Calculated properties

compound  case  theory  remark  min. d(As–Rh), adsorbate As to surface Rh [Å]
AsH3 adsorbed on bare Rh(111)  coverage 1.01 per nm², intact  RPBE  at best metastable, as a reacted form is lower in r2SCAN+rVV10  2.39